According to r²SCAN shifted to the HSE06 gap, FrAm(SO₄)₂ in P1̄ has a refractive index at 589 nm (at 25° from b) of 1.57, a refractive index at 589 nm (at 53° from a) of 1.58 and a refractive index at 589 nm (at 20° from c) of 1.58.

At the r²SCAN+rVV10 level, SiAsCl in R3m shows an electron effective mass of 0.33 electron masses.

At the DFT (r2SCAN) level, the 237Np Mössbauer resonance in CsAgNpCl₆ in Imma shows an isomer shift against NpAl2 (Np) of -3 mm/s.

At the r²SCAN+rVV10 shifted to the HSE06 gap level, NaGe3SbTe5 in R3m shows a refractive index at 589 nm (across c) of 5.50 and a refractive index at 589 nm (along c) of 8.23.